Q: What does rev-vdW-DF2 give for the reaction Mo(CH3C(CH2)(CH3)N)((CH3)3CN)Cl2* → Mo((CH3)3CN)Cl2* + CH3C(CH2)(CH3)N* on Mo(110) (remark: the barrier may be far too high, as the path may not begin at the reactant's lowest pose; further bonds break past the saddle)?
A: The d(Mo–N) at the transition state for the bond being cleaved is 2.90 Å, the absolute value of the transition-state imaginary frequency, frozen slab is 87 cm⁻¹, the net adsorbate charge at the transition state from Bader analysis is -2.63 e and the zero-point energy correction to the forward activation energy is -0.03 eV.

Q: What does rev-vdW-DF2 give for the surface reaction MoO(NH$_2$)Cl(ads) → MoOCl(ads) + NH$_2$(ads) on Mo/N-terminated β-Mo$_2$N(001)?
A: The d(Mo–N) at the transition state for the bond being cleaved is 2.91 Å, the absolute value of the transition-state imaginary frequency, frozen slab is 165 cm⁻¹, the net adsorbate charge at the transition state from Bader analysis is -1.13 e and the zero-point energy correction to the forward activation energy is -0.05 eV.

Task: estimate the rev-vdW-DF2 result for the reaction Mo(N(CH3)2)2* + H* → Mo(N(CH3)2)* + HN(CH3)2* on Si-terminated tetragonal MoSi2(112).
Answer: d(Mo–N) at the transition state for the bond being cleaved 2.53 Å, d(N–H) at the transition state for the incipient bond 1.37 Å, absolute value of the transition-state imaginary frequency, frozen slab 1082 cm⁻¹, net adsorbate charge at the transition state from Bader analysis -0.84 e and zero-point energy correction to the forward activation energy -0.04 eV